r2SCAN meta-GGA predicts that polar orthorhombic (Pca21) Hf0.5Zr0.5O2 with Ge on 3.12% of the cation sites and Ce on 3.12% of the cation sites (stress-free, one quasi-random Hf15Zr15GeCeO64 cell, single domain, axis 1 the long one and 3 along the polarization as counted from fluorite) (remark: not checked against measurements) has a piezoelectric modulus e33 of -1.48 C/m², a piezoelectric modulus e31 of -2.05 C/m², a piezoelectric modulus e32 of -1.67 C/m², a piezoelectric modulus e15 of -0.33 C/m² and a piezoelectric modulus e24 of 0.73 C/m².
r2SCAN+rVV10 gives Hf0.5Zr0.5O2 (polar orthorhombic, No. 29) doped with La and P on 3.12% and 3.12% of the cation sites respectively (stress-free, one quasi-random Hf15Zr15LaPO64 cell, single domain, axis 1 the long one and 3 along the polarization as counted from fluorite) (remark: not checked against measurements) a piezoelectric modulus e33 of -1.35 C/m², a piezoelectric modulus e31 of -1.61 C/m², a piezoelectric modulus e32 of -1.44 C/m², a piezoelectric modulus e15 of -0.15 C/m² and a piezoelectric modulus e24 of 0.69 C/m².
HSE06 hybrid DFT gives polar o-phase HfO2 (Pca21, No. 29) with S at an anion-site fraction of 1.56% (stress-free, Hf32O63S cell, single domain, axis 1 the long one and 3 along the polarization as counted from fluorite) (remark: not checked against measurements) a piezoelectric modulus e33 of -1.43 C/m², a piezoelectric modulus e31 of -1.85 C/m², a piezoelectric modulus e32 of -1.46 C/m², a piezoelectric modulus e15 of -0.31 C/m² and a piezoelectric modulus e24 of 0.57 C/m².
HSE06 hybrid DFT gives wurtzite GaN with Li on 8.33% of the cation sites and Ti on 16.7% of the cation sites (stress-free, one quasi-random Ga36Ti8Li4N48 cell, single domain) (remark: not checked against measurements) a piezoelectric modulus e33 of 0.98 C/m², a piezoelectric modulus e31 of -0.30 C/m², a piezoelectric modulus e15 of -0.18 C/m² and an e31,f of -0.63 C/m².
DFT-LDA predicts that polar Pca2₁ Hf0.5Zr0.5O2 with cation-site Al and anion-site F fractions of 6.25% and 3.12% respectively (stress-free, one quasi-random Hf15Zr15Al2O62F2 cell, single domain, axis 1 the long one and 3 along the polarization as counted from fluorite) (remark: not checked against measurements) has a piezoelectric modulus e33 of -1.58 C/m², a piezoelectric modulus e31 of -1.63 C/m², a piezoelectric modulus e32 of -1.63 C/m², a piezoelectric modulus e15 of -0.28 C/m² and a piezoelectric modulus e24 of 0.68 C/m².
r2SCAN meta-GGA gives Sc-substituted polar orthorhombic ZrO2 with Sc on 12.5% of cation sites and 3.12% of the O sites vacant to compensate it ((001) film at 0% biaxial strain, one quasi-random Zr28Sc4O62 cell, single domain, axis 1 the long one and 3 along the polarization as counted from fluorite) (remark: not checked against measurements; functionals disagree widely) a piezoelectric modulus e33 of -0.55 C/m².
HSE06 hybrid DFT predicts that Pca2_1 HfO2:Ca with 3.12% Ca on the cation sublattice and 1.56% compensating plus 3.12% uncompensated V_O on the O sublattice (stress-free, one quasi-random Hf31CaO61 cell, single domain, axis 1 the long one and 3 along the polarization as counted from fluorite) (remark: not checked against measurements) has a piezoelectric modulus e33 of -1.31 C/m², a piezoelectric modulus e31 of -1.51 C/m², a piezoelectric modulus e32 of -1.26 C/m², a piezoelectric modulus e15 of -0.26 C/m² and a piezoelectric modulus e24 of 0.48 C/m².
HSE06 hybrid DFT gives (Be, Hf)-codoped w-GaN with Be on 8.33% and Hf on 8.33% of cation sites (stress-free, one quasi-random Ga40Be4Hf4N48 cell, single domain) (remark: not checked against measurements) a piezoelectric modulus e33 of 0.97 C/m², a piezoelectric modulus e31 of -0.41 C/m², a piezoelectric modulus e15 of -0.25 C/m² and an e31,f of -0.71 C/m².
r2SCAN+rVV10 predicts that Ga-substituted polar orthorhombic Hf0.75Zr0.25O2 with Ga on 12.5% of cation sites and 3.12% of the O sites vacant to compensate it (stress-free, one quasi-random Hf21Zr7Ga4O62 cell, single domain, axis 1 the long one and 3 along the polarization as counted from fluorite) (remark: not checked against measurements) has a piezoelectric modulus e33 of -1.32 C/m², a piezoelectric modulus e31 of -1.49 C/m², a piezoelectric modulus e32 of -1.45 C/m², a piezoelectric modulus e15 of -0.16 C/m² and a piezoelectric modulus e24 of 0.61 C/m².
DFT-LDA gives polar orthorhombic (Pca21) Hf0.75Zr0.25O2 with Mg on 3.12% of the cation sites and compensating vacancies on 1.56% of the O sites (stress-free, one quasi-random Hf23Zr8MgO63 cell, single domain, axis 1 the long one and 3 along the polarization as counted from fluorite) (remark: not checked against measurements) a piezoelectric modulus e33 of -1.39 C/m², a piezoelectric modulus e31 of -1.05 C/m², a piezoelectric modulus e32 of -1.39 C/m², a piezoelectric modulus e15 of -0.15 C/m² and a piezoelectric modulus e24 of 0.71 C/m².
HSE06 hybrid DFT predicts that polar Pca2₁ Hf0.5Zr0.5O2 with cation-site La and anion-site F fractions of 12.5% and 6.25% respectively (stress-free, one quasi-random Hf14Zr14La4O60F4 cell, single domain, axis 1 the long one and 3 along the polarization as counted from fluorite) (remark: not checked against measurements) has a piezoelectric modulus e33 of -1.35 C/m², a piezoelectric modulus e31 of -2.23 C/m², a piezoelectric modulus e32 of -1.29 C/m², a piezoelectric modulus e15 of -0.34 C/m² and a piezoelectric modulus e24 of 0.52 C/m².